DFT results

Calculations on WBr5 adsorbed on Si-terminated tetragonal WSi2(112) precovered with 14.5 Si per nm² (1.24 nm² cell) with rev-vdW-DF2 (remark: it may split as it lands; the search may have missed a lower arrangement of the layer) yield a net Bader charge on the adsorbate of -1.19 e, a work function change on adsorption of 0.60 eV and a highest harmonic wavenumber of the adsorbate of 221 cm-1.
With rev-vdW-DF2, we obtain for NH3* on Br-precovered Mo(321), 7.2 Br nm⁻² (supercell area of 1.11 nm²) a net Bader charge on the adsorbate of 0.07 e, a work function change on adsorption of -0.22 eV and a highest harmonic wavenumber of the adsorbate of 3403 cm-1.
Calculations on atomic H adsorbed on Ru(10-15) precovered with 0.6 cymene per nm² (1.69 nm² cell, cymene: p-cymene) with rev-vdW-DF2 (remark: the search may have missed a lower arrangement of the layer) yield a net Bader charge on the adsorbate of -0.29 e, a work function change on adsorption of 0.08 eV and a highest harmonic wavenumber of the adsorbate of 1300 cm-1.